First-principles data

ZrPt2S6 (C2/m)
functional: r2SCAN+D3(BJ)
heat of formation: -0.91 eV per atom

TaNbPt (P4/nmm)
functional: r2SCAN
heat of formation: -0.47 eV per atom